Computed values

normal spinel Mg2TiO4 was studied in PET-MAD-S 1.6 (machine-learned potential), where its volume equals 10.5 Å³/atom.
Within PBEsol, tetragonal HfSn3O6 in P4/mmm (at 4 GPa) is found to have a lattice constant a of 4.065 Å, a lattice constant c of 8.054 Å, a density of 7.866 g/cm³, a mean distance to the nearest neighbour of 2.181 Å, a shortest distance from Hf to its first shell of neighbours of 2.033 Å and a longest distance from Hf to its first shell of neighbours of 2.038 Å.
orthorhombic Re3B in Cmcm (+3% uniaxial strain along [010]) was studied in PBE, where its longest distance from Re to its first shell of neighbours equals 2.269 Å and its mean transverse strain equals -0.940 %.
InSb (+1% uniaxial strain along [001]) was studied in PBE, where its energy relative to the unstrained cell equals 0.274 meV/atom and its uniaxial stress, positive in tension equals 0.355 GPa.